Formula & Space group & System & Functional & Theoretical band gap [eV] \\
\hline
MoO3·2H2O & C2/m & - & DFT-HSE06 & 4.78 \\
MgS$_{2}$ & Pnnm, orthorhombic & - & DFT-HSE06 & 3.04 \\
BaGeF$_{6}$ (barium hexafluorogermanate) & R$\bar{3}$m, rhombohedral & - & DD-r2SCANH with spin-orbit coupling & 12.17 \\
CdAl$_{2}$O$_{4}$ (cadmium aluminate) & I$\bar{4}$, tetragonal & - & DFT-HSE06 & 4.40 \\
LiAgBr$_{2}$ & I$\bar{4}$2d, tetragonal & - & DD-RSH-CAM with spin-orbit coupling & 5.48 \\
Tc2Al & I4/mmm & - & DFT-r2SCAN & 0.00 \\
LaBiO$_{2}$Te & I4mm, tetragonal & - & DFT-HSE06 & 1.47 \\
KBe4As3 & P4/mmm & - & DFT-r2SCAN & 0.80 \\
CsSnF$_{3}$ (cesium tin fluoride) & R3c, rhombohedral & - & DFT-HSE06 & 4.72 \\
Li$_{2}$GeS$_{3}$ (lithium metathiogermanate) & Cc, monoclinic & - & DFT-r2SCAN & 2.93 \\
RbReO$_{2}$Cl$_{4}$ & P1, triclinic & - & r2SCAN+rVV10 & 1.55 \\
Na$_{2}$TiO$_{3}$ & C2/m, monoclinic & - & evGW0 & 6.04 \\
PtHf$_{2}$Se$_{4}$S$_{2}$ & P$\bar{3}$m1, trigonal & - & DFT-HSE06 & 1.04 \\
KNaTe$_{2}$ & P6$_{3}$/mmc, hexagonal & - & r2SCAN+rVV10 & 0.60 \\
BAsO3 & R3c & - & DFT-r2SCAN & 4.56 \\
La$_{2}$Ru$_{3}$Sn & R$\bar{3}$m, rhombohedral & - & DFT-PBEsol & 0.00 \\
Li$_{2}$TaSbO$_{6}$ & P2/c, monoclinic & - & DD-r2SCANH with spin-orbit coupling & 6.33 \\
Rb$_{2}$HfSe$_{3}$ & R$\bar{3}$, rhombohedral & - & DFT-HSE06 & 2.86 \\
AuOCl (gold oxychloride) & P2$_{1}$/c, monoclinic & - & DFT-HSE06 & 1.67 \\
Na$_{2}$Sb$_{2}$B$_{2}$O$_{7}$ & P$\bar{3}$m1, trigonal & - & DFT-HSE06 & 3.50 \\
HgBr (mercurous bromide) & I4/mmm, tetragonal & start: r²SCAN & GW (G₀W₀@r2SCAN) & 3.29 \\
Na$_{3}$AsS$_{4}$ (sodium thioarsenate) & I$\bar{4}$3m, cubic & - & DD-RSH-CAM with spin-orbit coupling & 3.73 \\
NaVO2F2 & P21 & - & DFT-r2SCAN & 2.62 \\
SnBrF & P4/nmm, tetragonal & - & HSE06+D3 & 2.66 \\